Computed values

rhombohedral ordered Sn0.5Ge0.5Se0.5Te0.5 (R3m) / PBEsol / enthalpy of formation -0.3 eV per atom
orthorhombic KSi3P3 (Pnma) / PET-OMAD-S (machine-learned potential) / enthalpy of formation -0.3 eV per atom
monoclinic ordered Sn0.5Ge0.5Bi2Se4 (Cm), two-dimensional crystal, 1 layer / PBE+D3(BJ) / enthalpy of formation -0.3 eV per atom
hexagonal BN (P-6m2) / LDA / enthalpy of formation -1.5 eV per atom; vs experiment: BN (phase not stated): formation enthalpy -59.97 kcal/mol (298 K, crystalline, fluorine bomb calorimetry)